Calculated properties

PBEsol + non-self-consistent spin-orbit coupling on rescaled r2SCAN geometries predicts that a free-standing 0.78 nm thick (111) film of OsAl [Pm-3m] (9 atomic layers, both faces Al-terminated) has a density of states at the Fermi level of 0.805 states/(eV atom).